Calculated properties

Crystal  Space group  System  Theory  Remark  E_form [eV]
Ba₂LaNbO₆  C2/m  neutral lanthanum vacancy, 40-atom cell, from the pure elements  MACE-MPA-0 (machine-learned potential)  -  10.58
LiRh  P-6m2  neutral lithium vacancy, 36-atom cell, Li-rich  PBEsol  -  1.51
Li₆ZnCl₈  Fm-3m  neutral chlorine vacancy (6-fold site), 30-atom cell, from the pure elements  SevenNet-0 (machine-learned potential)  -  2.54
Cd₅HgS₆  Pm  neutral sulfur vacancy (site 3 of 6), 24-atom cell, from the pure elements  PBEsol  -  1.97
YSc₃InN₅  Cm  neutral nitrogen vacancy (next to 4 Sc and 2 Y), 30-atom cell, from the pure elements  PBEsol  -  3.83
Y₃Sc₂GaN₆  P3m1  neutral yttrium vacancy (site 3 of 3), 36-atom cell, from the pure elements  SevenNet-0 (machine-learned potential)  -  6.48
stannite CuZn₂InSe₄  -  neutral selenium vacancy, 32-atom cell, from the pure elements  r2SCAN  -  2.82
ZrTiCoSi₂  I-4m2  neutral cobalt-on-silicon antisite defect, 25-atom cell, from the pure elements  PBEsol  -  -0.28
ordered Sc₀.₇₅Al₀.₂₅N  Pmmm  neutral aluminum-on-scandium antisite defect (site 2 of 2), under +0.75% of biaxial strain in the (100) plane ({110} on the underlying cubic axes), 32-atom cell, from the pure elements  LDA  doubtful: it includes the strain energy of another functional's geometry  2.38
BiMn₂SbO₆  R3  neutral copper at an interstitial site, 30-atom cell, from the pure elements  PBEsol  -  2.16
ordered W₀.₅Mo₀.₅N  P3m1  neutral molybdenum-on-tungsten antisite defect, under +1% of biaxial strain in the (0001) plane, 36-atom cell, from the pure elements  optB88-vdW  doubtful: it includes the strain energy of another functional's geometry  -0.45
GaAlO3  P1  neutral Al-on-Ga antisite (6-fold site), 30-atom cell, from the pure elements  SevenNet-0 (machine-learned potential)  -  -2.95
InGa₂AlSb₄  R3m  neutral gallium vacancy (site 2 of 2), 32-atom cell, from the pure elements  AM05  doubtful: it includes the strain energy of another functional's geometry  2.11
CuPt-ordered In₀.₅Ga₀.₅P  R3m  neutral gallium-on-indium antisite defect, 28-atom cell, from the pure elements  SevenNet-l3i5 (machine-learned potential)  -  -0.50
β-BaZn₂As₂  -  neutral zinc vacancy, 25-atom cell, from the pure elements  r2SCAN  doubtful: it includes the strain energy of another functional's geometry  1.47
Cd₂HgS₃  I-4m2  neutral mercury self-interstitial, under +1% of biaxial strain in the (001) plane, 30-atom cell, from the pure elements  PBEsol  -  2.05
B1 HfN  -  neutral hafnium vacancy, 32-atom cell, N-rich  SevenNet-0 (machine-learned potential)  -  -1.62
ordered Ge₀.₂Si₀.₈  R3m  neutral silicon vacancy (site 7 of 8), 30-atom cell, Ge-rich  rev-vdW-DF2  doubtful: it includes the strain energy of another functional's geometry  3.35
GeSi₂O₆  C2  neutral oxygen vacancy (site 2 of 3), 36-atom cell, from the pure elements  PBE+D3(BJ)  doubtful: it includes the strain energy of another functional's geometry  4.02
NbWSi₄  Cmmm  neutral niobium-on-tungsten antisite defect, 36-atom cell, from the pure elements  r2SCAN  -  -0.32
WNbSe₃Te  P3m1  neutral tungsten vacancy, 24-atom cell, from the pure elements  PET-OMat-S (machine-learned potential)  doubtful: it includes the strain energy of another functional's geometry  2.68
Ti2SnCN2  P3m1  neutral N vacancy (next to 6 Ti), 24-atom cell, from the pure elements  PBE  doubtful: it includes the strain energy of another functional's geometry  3.57
TaSiAs  P4/nmm  neutral As-on-Si antisite, 24-atom cell, from the pure elements  PBEsol  -  0.93
Al₂CS  R3m  neutral aluminum vacancy (3-fold site), under -2% of biaxial strain in the (0001) plane (on the ordered crystal's own axes), 28-atom cell, from the pure elements  PBEsol  doubtful: it includes the strain energy of another functional's geometry  6.13
WSiC₂  P3m1  neutral silicon vacancy (site 1 of 2), 32-atom cell, from the pure elements  SevenNet-l3i5 (machine-learned potential)  -  5.60
NbSi₂C₃  P3m1  neutral silicon vacancy (site 1 of 2), 24-atom cell, from the pure elements  PBEsol  -  5.93
FePtPd2Ni4  Pmm2  neutral Fe vacancy, under -0.5% of biaxial strain in the (010) plane ({100} on the underlying tetragonal axes), 32-atom cell, from the pure elements  PET-OMat-S (machine-learned potential)  -  1.75
Cd₃ZnS₂Se₂  P1  neutral zinc vacancy, 32-atom cell, from the pure elements  PET-OMat-S (machine-learned potential)  -  3.34
TaNbO₅  Pm  neutral oxygen vacancy (next to 2 Nb and 1 Ta), 28-atom cell, from the pure elements  SCAN  doubtful: it includes the strain energy of another functional's geometry  5.84
ordered Ge₀.₂₅Si₀.₇₅  P2/m  neutral silicon self-interstitial, 32-atom cell, Ge-rich  PBE  -  3.39
BCT-ZnO  -  neutral zinc self-interstitial, under +3% of biaxial strain in the (001) plane, 32-atom cell, O-rich  PBE+D3  doubtful: it includes the strain energy of another functional's geometry  5.27
orthorhombic W₂C  -  neutral tungsten self-interstitial, 24-atom cell, W-rich  WC  doubtful: it includes the strain energy of another functional's geometry  8.08